- Ag1 In1 La2 in Fm-3m, cubic: r²SCAN interband ε2 (3 eV) 9.1, interband ε2 (5 eV) 5.0
- Al1 Fe2 Mn1 in P4mm, tetragonal: r²SCAN bulk modulus 117 GPa
- In1 Ta7 in Cmmm, orthorhombic: r²SCAN absorption of a small sphere in water (400 to 700 nm) 14 μm²/μm³, absorption of a small sphere in water (700 to 1350 nm) 4.6 μm²/μm³
- Ni2Pd3 in C2/c: r²SCAN net magnetic moment 0.55 μB/atom
- Br3 Cl1 Th1 in C2/m, monoclinic: r²SCAN+rVV10 hole density of states mass 1.7 m_e, effective density of valence states at 300 K 5.4e+19 per cm³, distance to the next valence band 0.21 eV
- Rb3TlTe2 in Ibam: r²SCAN+rVV10 volume 43.0 Å³/atom
- Ge1 Hf1 Sc1 in P4/nmm, tetragonal: r²SCAN formation energy -0.70 eV/atom
- NiAg3Al6 in Pnnm: r²SCAN unscreened plasma energy of free electrons 5.03 eV, least unscreened plasma energy over polarisations 4.23 eV, lowest plasmon 14.87 eV, plasmonic quality −ε1/ε2 at 633 nm 0.24, sunlight absorbed by an opaque piece 33 %, daylight through a 10 nm film 14 %